Calculated properties

GGA-PBE run on ordered Ga0.25Al0.75As (P2/m, monoclinic), Si_Al center (site 3 of 3), sublattice concentration 1/12 finished: lattice constant a = 6.085 Å, lattice constant b = 3.805 Å, lattice constant c = 6.548 Å, mean distance from the doped site to its 6 nearest neighbours = 2.611 Å, change in volume per atom = -0.105 %
HSE06@PBE run on alpha-quartz germanium(IV) oxide (P3221, trigonal), (10-11) slab, film thickness 10.5 Å finished: calculated smallest direct gap = 2.701 eV; vs expt.: bulk GeO2 (hexagonal, quartz type, P3121): band gap 6.6 eV
rev-vdW-DF2 run on Ge2As2Te5 (P-3m1, trigonal), neutral Ge_As center, relative to the pure elements, supercell of 36 atoms finished: defect formation energy = -0.28 eV
GGA-PBEsol run on LaCu2 (P6/mmm, hexagonal), (11-20) slab, film thickness 10.7 Å finished: work function = 3.45 eV
WC run on Ni8SnGeSi6 (Amm2, orthorhombic) finished: energy of formation = -0.38 eV/atom
GGA-PBEsol run on NbN (niobium(III) nitride), (11-20)-oriented slab, approx. thickness 8 Å, Hf instead of the outermost Nb finished: density of states within about 0.2 eV of the Fermi level = 0.614 states/eV per atom
GGA-PBEsol run on hcp copper, (10-11) slab, film thickness 7.9 Å finished: density of states within about 0.2 eV of the Fermi level = 0.325 states/eV per atom
SevenNet-0 (machine-learned potential) run on YSc4In2N7 (Cm, monoclinic) finished: energy of formation = -1.28 eV/atom
GGA-PBE run on W2Cr2PN3 (P3m1, trigonal) finished: density of states within about 0.4 eV of the Fermi level = 0.660 states/eV per atom
optB86b-vdW run on ordered Sn0.375Si0.625 (R3, rhombohedral) finished: density of states within about 0.4 eV of the Fermi level = 0.243 states/eV per atom
GGA-PBE run on YCo3B2 (P6/mmm, hexagonal) finished: density of states within about 0.4 eV of the Fermi level = 0.594 states/eV per atom
PET-MAD-S 1.6+D3(BJ) (machine-learned potential) run on Si2CN4 (Aea2, orthorhombic), (100) slab, film thickness 5.5 Å finished: surface energy = 1.53 J/m2
GGA-PBEsol run on zincblende aluminum monophosphide, (110) slab, film thickness 5.8 Å finished: mean distance to the nearest neighbour = 2.341 Å, distance between the film's outermost nuclei = 4.240 Å, shortest distance between two atoms = 2.322 Å
GGA-PBE run on o-zirconium ruthenium phosphide, (010) slab, film thickness 3.9 Å finished: work function = 4.08 eV
r²SCAN run on filled skutterudite LaRu4P12, Co_Ru center, sublattice concentration 1/8 finished: substitution energy = 0.22 eV
r²SCAN run on cubic Laves phase HfFe2, neutral Fe_Hf center, 24-atom host supercell, Hf-rich regime (remark: doubtful: it includes the strain energy of another functional's geometry) finished: defect formation energy = 1.19 eV
HSE run on CdHgSeTe (R3m), (11-20) surface, 4.5 Å film finished: calculated smallest direct gap = 2.245 eV
WC run on HfZrNb4C2N4 (C2/m, monoclinic) finished: density of states within about 0.4 eV of the Fermi level = 0.372 states/eV per atom
HSE06@PBE run on CdI2-type hafnium(IV) sulfide, 2D form, 1-layer slab finished: ionization energy = 6.89 eV
GGA-PBE run on columbite titanium(IV) oxide, (010) slab, film thickness 10.9 Å (remark: doubtful: it includes the strain energy of another functional's geometry) finished: surface energy = 0.74 J/m2; vs expt.: TiO2 (rutile, P42/mnm): mean surface energy 2.2 J/m² (anhydrous surface)
GGA-PBEsol run on Cr2F3Cl3, Co_Cr center in a sheet, dopant: Co, 25% (remark: doubtful: the result may owe much to the strain of another method's geometry) finished: electron affinity = 5.92 eV
PET-MAD-S 1.6 (machine-learned potential) run on NaScAg2P2 (P-62m, hexagonal) finished: elastic constant C44 = 34.32 GPa, highest zone-centre vibration of the computed cell = 295.2 cm⁻¹, Poisson's ratio (Hill average) = 0.276, longitudinal speed of sound in a polycrystal = 4.731 km/s, transverse speed of sound in a polycrystal = 2.630 km/s, elastic Debye temperature = 330.9 K
GGA-PBE run on TaW (Cmmm, orthorhombic) finished: volume = 17.0 Å³/atom
PET-MAD-S 1.6 (machine-learned potential) run on TaNb2VC3 (R3m, rhombohedral), neutral v_Nb center (3-fold site), relative to the pure elements, supercell of 28 atoms finished: defect formation energy = 4.03 eV